compound, symmetry, system, theory, remark, thermopower at 600 K for a doping level of 1e+18 cm⁻³ [μV/K], thermopower at 600 K for a doping level of 1e+19 cm⁻³ [μV/K], thermopower at 600 K for a doping level of 1e+20 cm⁻³ [μV/K], thermopower at 600 K for a doping level of 1e+21 cm⁻³ [μV/K]
C10H24BrN2NaO5, C2, holes, r2SCAN with spin–orbit coupling, "The holes are so heavy that they may hop rather than move in bands, which the calculation assumes", 797, 598, 399, 196